Simulation summary

Within r2SCAN molecular dynamics, the recoil ejection of Zr from the surface of hydroxylated monoclinic ZrO2(-111), with 4.5 bridging OH per nm² (kick along the outward normal to the Zr atom, which has 6 Zr-O bonds to the surface and lies 2.05 Å below the highest atom, 1.33 nm² cell at 0 K) (remark: not checked against measurements; may be off, as the trajectory didn't conserve energy well; the free atom's calculated spin isn't the real one's) is found to have an estimated outward translational kinetic energy of emitted ZrO2 far from the surface, given a recoil of 23 eV of 0.71 eV.